Crystal  Space group  Case  Functional  Result
YSc2InN  P4/mmm  +1.5% uniaxial strain along [110]  DFT (PBEsol)  lowest optical phonon frequency at Γ (imaginary shown as negative) 112.4 cm⁻¹
L12 Pt3Pd  -  constrained to the Pt3Ag lattice  r2SCAN+SOC  density of electronic states g(E) within roughly 0.2 eV on either side of the Fermi level 1.554 states/eV per atom
CsRb2Au3P2  R-3m  -  PET-OMAD-S+D3(BJ) (machine-learned potential)  enthalpy of formation -0.46 eV atom⁻¹
Ta2Mo  Fmmm  -  DFT (PBEsol)  compression modulus 227 GPa